Q: What does r2SCAN+D3(BJ) give for a neutral Ti vacancy in TiNbRu4Al2 in R-3m (32-atom cell) (remark: doubtful)?
A: The density of states within about 0.4 eV of the Fermi level is 0.546 states/eV per atom.

Q: What does DFT (PBE) give for W2MoGeSi5 in Cm, no. 8?
A: The density of states within about 0.4 eV of the Fermi level is 0.151 states/eV per atom and the energy of mixing from W3GeSi5 and Mo3GeSi5 in the Cm structure is -1.149 meV/atom.

Task: estimate the DFT (PBE) result for a neutral Ge vacancy (site 1 of 2) in Ti8Si5Ge3 in P2/m (32-atom cell).
Answer: density of states within about 0.4 eV of the Fermi level 0.644 states/eV per atom

Task: estimate the revPBE result for LaSn2Pb in P4/mmm.
Answer: density of states within about 0.4 eV of the Fermi level 0.604 states/eV per atom

Task: estimate the rev-vdW-DF2 result for Ti3Zr2HfN6 in Cm, no. 8.
Answer: density of states within about 0.4 eV of the Fermi level 0.391 states/eV per atom

Q: What does DFT (PBEsol) give for an indium dopant on a molybdenum site (InMo) (site 2 of 2) in MoTiN2 in P3m1, no. 156 (on 1 of 8 sublattice sites)?
A: The density of states within about 0.4 eV of the Fermi level is 0.503 states/eV per atom.

Task: estimate the DFT (r2SCAN) result for a neutral copper vacancy defect (VCu) in Al4CuIr in I422, no. 97 (24-atom supercell).
Answer: density of states within about 0.4 eV of the Fermi level 0.383 states/eV per atom

Task: estimate the revTPSS result for a manganese dopant on a copper site (MnCu) in CuNiCo in P3m1, no. 156 (with 25% manganese).
Answer: density of states within about 0.4 eV of the Fermi level 0.976 states/eV per atom, spin polarisation near the Fermi level -58.54 %, net spin moment of the cell 12.52 μB and largest spin moment on one atom 3.328 μB

Q: What does DFT (PBEsol) give for a hafnium dopant on a zirconium site (HfZr) (site 1 of 2) in Ru2WZr3Si3 in Amm2, no. 38 (with 16.7% hafnium)?
A: The density of states within about 0.4 eV of the Fermi level is 0.380 states/eV per atom.

Q: What does revPBE give for ordered Ba0.25Sr0.75 in Fm-3m, no. 225?
A: The density of states within about 0.4 eV of the Fermi level is 1.130 states/eV per atom, the shear modulus (Hill average) is 12.00 GPa, the Young's modulus (Hill average) is 29.67 GPa, the energy of mixing from Ba and Sr in the Im-3m structure is 3.258 meV/atom and the Poisson's ratio (Hill average) is 0.236.

Task: estimate the DFT (PBEsol) result for GaInNSb in P3m1, no. 156.
Answer: density of states within about 0.4 eV of the Fermi level 0.217 states/eV per atom

Q: What does WC give for As substituting for Si (next to 1 Co and 3 Ni) in Co2NiSi6 in P-3m1 (16.7% As)?
A: The density of states within about 0.4 eV of the Fermi level is 0.288 states/eV per atom.

Q: What does r2SCAN+SOC give for a bismuth dopant on a titanium site (BiTi) (site 1 of 2) in ordered Hf0.25Ti0.75N in Cmmm, no. 65 (on 1 of 12 sublattice sites)?
A: The density of states within about 0.4 eV of the Fermi level is 0.422 states/eV per atom.

Task: estimate the DFT (PBEsol) result for a manganese dopant on a tungsten site (MnW) in WThB4 in Cmmm, no. 65 (on 1 of 4 sublattice sites).
Answer: density of states within about 0.4 eV of the Fermi level 0.365 states/eV per atom, spin polarisation near the Fermi level 4.93 %, net spin moment of the cell 1.179 μB and largest spin moment on one atom 0.749 μB

Q: What does DFT (r2SCAN) give for NbV2TiSi4 in Pmm2, no. 25?
A: The density of states within about 0.4 eV of the Fermi level is 0.567 states/eV per atom.

Q: What does PBE+D3 give for Si3P4 in I-43d, no. 220?
A: The density of states within about 0.4 eV of the Fermi level is 0.254 states/eV per atom.

Task: estimate the WC result for a neutral boron interstitial (B_i) in Ti6CN5 in Cmmm, no. 65 (24-atom supercell).
Answer: density of states within about 0.4 eV of the Fermi level 0.386 states/eV per atom

Task: estimate the DFT (PBEsol) result for neutral selenium on the sulfur site (SeS) in PdSeS in P21/c, no. 14 (24-atom supercell).
Answer: density of states within about 0.4 eV of the Fermi level 0.224 states/eV per atom

Q: What does rev-vdW-DF2 give for an antimony dopant on a platinum site (SbPt) (next to 2 S and 4 Se) in ordered PtS0.5Se1.5 in Pm, no. 6 (with 25% antimony)?
A: The density of states within about 0.4 eV of the Fermi level is 0.366 states/eV per atom.

Task: estimate the r2SCAN+rVV10 result for Ni2LaP2 in I4/mmm, no. 139.
Answer: density of states within about 0.4 eV of the Fermi level 0.418 states/eV per atom

Task: estimate the SCAN result for Zr3C in P6322, no. 182.
Answer: density of states within about 0.4 eV of the Fermi level 0.909 states/eV per atom

Q: What does DFT (r2SCAN) give for Ti2CN in P4/mmm, no. 123?
A: The density of states within about 0.4 eV of the Fermi level is 0.289 states/eV per atom.

Q: What does DFT-LDA give for Cu substituting for Co in PtCoO2 in R-3m (25% Cu)?
A: The density of states within about 0.4 eV of the Fermi level is 0.572 states/eV per atom, the spin polarisation near the Fermi level is -10.93 %, the net spin moment of the cell is 1.528 μB and the largest spin moment on one atom is 0.509 μB.

Task: estimate the DFT (PBEsol) result for a freestanding sheet of Sn2TaSe6.
Answer: density of states within about 0.4 eV of the Fermi level 0.257 states/eV per atom